Calculated properties

Crystal	Space group	System	Theory	Remark	Result
SrMoF₆	I4/m	-2% axial strain in the [110] direction	DFT-PBEsol	-	DOS near EF (about ±0.2 eV) 0.969 states/eV per atom; spin polarization around the Fermi energy 100 %; largest local spin magnetic moment μ_spin 1.230 Bohr magnetons
Y₂CrN	R-3m	-	DFT-PBEsol	-	DOS near EF (about ±0.2 eV) 0.755 states/eV per atom; average Fermi velocity 2.617 10⁵ m/s; spin polarization around the Fermi energy 13.84 %; VRH shear modulus G 42.91 GPa; VRH-averaged elastic modulus E 102.6 GPa; elastic stiffness constant C11 163.0 GPa
Ru₅Al	P-6m2	-	HISS+SOC	-	DOS near EF (about ±0.2 eV) 0.505 states/eV per atom
NiSe₂	P-3m1	ε_biax = +2.4% in the (0001) plane	HSE06+D3(BJ)	-	DOS near EF (about ±0.2 eV) 0.355 states/eV per atom; average Fermi velocity 5.591 10⁵ m/s; energy relative to the unstrained structure 12.39 meV/atom; mean in-plane stress (negative in compression) 4.890 GPa
Zr3In	P63/mmc	-	TPSS	-	DOS near EF (about ±0.2 eV) 0.939 states/eV per atom
TaIr	Cmmm	-	HSE12s	-	DOS near EF (about ±0.2 eV) 0.556 states/eV per atom; average Fermi velocity 5.662 10⁵ m/s
IrNiCu₄	P4/mmm	-	r2SCAN+rVV10	-	DOS near EF (about ±0.2 eV) 0.746 states/eV per atom
Ti₅VNiPd	Pmm2	(100) biaxial strain, ε∥ = +4.5%, ε⊥ = 0	r2SCAN+SOC	-	DOS near EF (about ±0.2 eV) 1.146 states/eV per atom; energy relative to the unstrained structure 59.89 meV/atom; mean in-plane stress (negative in compression) 12.74 GPa
rhombohedral Ni₃C	-	(0001) biaxial strain, ε∥ = +2.4%, ε⊥ = 0	DFT-PBEsol	-	DOS near EF (about ±0.2 eV) 0.667 states/eV per atom; energy relative to the unstrained structure 15.64 meV/atom; mean in-plane stress (negative in compression) 10.22 GPa
Ba₂PtAl₂	R-3m	-	optB88-vdW	-	DOS near EF (about ±0.2 eV) 1.001 states/eV per atom
MgLaSn₂	P4/mmm	-	DFT-r2SCAN	-	DOS near EF (about ±0.2 eV) 0.536 states/eV per atom
Sc₄As₃Se	Cmmm	-	DFT-HSE06	-	DOS near EF (about ±0.2 eV) 0.198 states/eV per atom
VWTi₂Si₄	Pmm2	-	DFT-HSE06	-	DOS near EF (about ±0.2 eV) 0.417 states/eV per atom
NiAl₅	P-3m1	-	WC	-	DOS near EF (about ±0.2 eV) 0.391 states/eV per atom
PdNiIn₃	P3m1	-	DFT-PBEsol	-	DOS near EF (about ±0.2 eV) 0.313 states/eV per atom; VRH shear modulus G 50.01 GPa; VRH-averaged elastic modulus E 130.3 GPa; elastic stiffness constant C11 167.6 GPa; elastic stiffness constant C12 86.96 GPa; elastic stiffness constant C13 66.78 GPa
V₂Pb	I4/mmm	constrained to the Ta₂Pb lattice	r2SCAN+SOC	-	DOS near EF (about ±0.2 eV) 0.816 states/eV per atom; average Fermi velocity 2.520 10⁵ m/s
Sc2N	P63mc	-	r2SCAN+rVV10	-	DOS near EF (about ±0.2 eV) 0.699 states/eV per atom
ZnPd2In	Fm-3m	-	PBEsol+SOC	-	DOS near EF (about ±0.2 eV) 0.369 states/eV per atom; average Fermi velocity 9.708 10⁵ m/s
Cu₃Co	Pmmm	-	DFT (LDA)	-	DOS near EF (about ±0.2 eV) 0.867 states/eV per atom; average Fermi velocity 3.008 10⁵ m/s; spin polarization around the Fermi energy -61.46 %; largest local spin magnetic moment μ_spin 1.358 Bohr magnetons
Y2AuAg	Amm2	-	SOGGA	-	DOS near EF (about ±0.2 eV) 0.796 states/eV per atom; average Fermi velocity 3.429 10⁵ m/s
TiTaMo₂Ge₂	P4mm	-	DFT-PBEsol	-	DOS near EF (about ±0.2 eV) 0.730 states/eV per atom
Ti4GaGeN2	P-6m2	-	DFT (LDA)	-	DOS near EF (about ±0.2 eV) 0.454 states/eV per atom
ScSb₂	I4/mcm	-	LDA+SOC	-	DOS near EF (about ±0.2 eV) 0.727 states/eV per atom
Hf₂GaC	P6₃/mmc	-	DFT-r2SCAN	-	DOS near EF (about ±0.2 eV) 0.271 states/eV per atom
Zr₃Pt₂LiZn₃	P-62m	constrained to the Zr₃Pt₂PdZn₃ lattice	HISS	-	DOS near EF (about ±0.2 eV) 0.399 states/eV per atom
CaYNi₂As₂	P-3m1	-	HSE03+SOC	-	DOS near EF (about ±0.2 eV) 0.216 states/eV per atom
RuSn₂	I4/mcm	ε_biax = +1.6% in the (100) plane	revTPSS	-	DOS near EF (about ±0.2 eV) 0.622 states/eV per atom
AgMnO₂	C2/m	ε_biax = +1% in the (100) plane	DFT (LDA)	not the ground state	DOS near EF (about ±0.2 eV) 0.257 states/eV per atom; average Fermi velocity 2.037 10⁵ m/s; spin polarization around the Fermi energy 4.56 %; largest local spin magnetic moment μ_spin 3.536 Bohr magnetons
NbNi₂Si₃	P-4m2	-	vdW-DF3-opt2	-	DOS near EF (about ±0.2 eV) 0.539 states/eV per atom
Ta₂Hf₅	I4/mmm	-	rev-vdW-DF2	-	DOS near EF (about ±0.2 eV) 1.481 states/eV per atom
HfTiSe₂Te₂	P3m1	ε_biax = -1% in the (0001) plane	r2SCAN+rVV10	-	DOS near EF (about ±0.2 eV) 0.280 states/eV per atom; energy relative to the unstrained structure 1.905 meV/atom; mean in-plane stress (negative in compression) -1.072 GPa
LiSe₈	C2	-	DFT-r2SCAN	-	DOS near EF (about ±0.2 eV) 0.222 states/eV per atom